First-principles data

SnHfLi4Na4O8 in #2 was studied in MACE-MPA-0 (machine-learned potential), where its enthalpy of formation equals -2.15 eV/atom. Within PBEsol, LiCu3Cl4 in I-42m is found to have an enthalpy of formation of -0.78 eV/atom. Within HSE06, Sc6PtCu5 in Cmmm (remark: doubtful: it includes the strain energy of another functional's geometry) is found to have an enthalpy of formation of -0.49 eV/atom. Bi2PbTeSe3 in #10 was studied in LDA (remark: doubtful: it includes the strain energy of another functional's geometry), where its enthalpy of formation equals -0.41 eV/atom. Within SOGGA, AgSn4 in Ccce (remark: doubtful: it relaxed to a cell whose proportions differ from the given one's by over 8%) is found to have an enthalpy of formation of -0.07 eV/atom. Ir4Sc5Mg in #123 was studied in HSE06 (remark: doubtful: it includes the strain energy of another functional's geometry), where its enthalpy of formation equals -1.01 eV/atom. Pt3Pd3Ge8 in #10 was studied in r²SCAN (remark: doubtful: it includes the strain energy of another functional's geometry), where its enthalpy of formation equals -0.31 eV/atom. MgNaSb in #129 was studied in PBEsol, where its enthalpy of formation equals -0.51 eV/atom.